First-principles data

crystal	symmetry	case	theory	lowest optical phonon at the zone centre (negative if imaginary) [cm⁻¹]
Fe3 In1 Mg2	R$\bar{3}$m, rhombohedral	-	DFT (PBEsol)	102.6
As4 Hg1 Mg1 Sn2	I$\bar{4}$, tetragonal	-	DFT (PBEsol)	34.13
Co1 Pd1 Si2	P2$_{1}$, monoclinic	-	DFT (PBEsol)	103.5
C3 N2 Nb1 Ti4	R$\bar{3}$m, rhombohedral	-	SevenNet-0 (machine-learned potential)	97.89
Au3 Co2 Fe2 Pt5	Cm, monoclinic	-	PET-OMat-S (machine-learned potential)	35.67
chloranil (C$_{6}$Cl$_{4}$O$_{2}$)	-	under 1.5 GPa	rVV10	26.74
Fe1 Ni1 Pt2	P2/m, monoclinic	-	DFT-LDA	72.72
Ge1 Si2 Sn1	Pmm2, orthorhombic	(001) biaxial strain, ε = +1.5%	PET-OMAD-S (machine-learned potential)	73.09